{"formula": "Ca2TiSnSi2O10", "sg": "P-1, No. 2", "case": "fluorine substitutional on oxygen (FO), 2i site at (0.27, 0.39, 0.6)", "xc": "r2SCAN with HSE06 band edges", "remark": "further charges may be stable", "unpaired electron count at charge +1": 0.00, "unpaired electron count at charge 0": 1}